Calculated properties

When LuNiB₄ (Cmmm, orthorhombic) is calculated with r²SCAN, the bulk modulus is 212 GPa.